{"formula": "copper dialuminide", "sg": "I4/mcm", "case": "bound Ar–vacancy pair, with the vacancy on the Cu site,, Ar with 11 Al and 3 Cu neighbors, one Al having left its site to become an antisite on the Cu sublattice", "xc": "r²SCAN", "energy quantum of the softest of the three localised argon vibrations with the host held fixed [meV]": 22, "energy quantum of the second-highest of the three localised argon vibrations with the host held fixed [meV]": 22, "ħω_max of the three Ar modes (fixed host) [meV]": 27}